Simulation summary

compound	case	method	remark	Bader charge of O (ground state) [e]	Bader charge of O (with the core hole, counting its charge) [e]
aminated monoclinic HfO2(001), with 3.8 bridging NH2 and 3.8 bridging OH per nm²	surface O atom (bonded to 2 Hf, and to Hf of the adsorbate; accepting an H bond from O; 0.3 Å below the adsorbate-free surface's top heavy atom) beside intact adsorbed Hf(NMe2)4, coverage 0.95 per nm²	r2SCAN on r2SCAN+rVV10 geometries	the surface is metastable, as it has a lower form; at best metastable, as a reacted form is lower	-1.33	-0.81
α-cristobalite SiO₂(101) surface with 4.9 single silanol groups per nm²	surface O atom (bonded to H and Si, and to Zn of the adsorbate; donating an H bond to O; level with the adsorbate-free surface's top heavy atom) beside the adsorbed product of the step O-ZnMe* + O3 → O-Zn(OOOMe)* (earlier: ZnMe2 binds at O-H and loses Me as CH4), θ = 0.61 nm⁻²	r2SCAN on r2SCAN+rVV10 geometries	the product may have lower forms	-1.47	-0.93